At the rVV10 level, Bi5 S3 Sb1 Te6 in Cm, No. 8 shows an orientationally averaged effective hole mass (harmonic average) of 0.292 m_e. At the PBEsol level, a neutral C interstitial in SrMoNiP2 in I-4m2 (25-atom cell, from the pure elements) shows a formation enthalpy of 1.12 eV. According to BEEF-vdW, a neutral Nb vacancy defect (Vac_Nb) (site 1 of 2) in Mo1 Nb2 Si8 W1 in Cmm2, No. 35 (36-atom cell, from the pure elements) (remark: doubtful: it includes the strain energy of another functional's geometry) has a formation enthalpy of 4.23 eV. At the HSE06 level, C3 Lu7 N1 Y1 in Cm, No. 8 shows a computed band gap of 0.00 eV.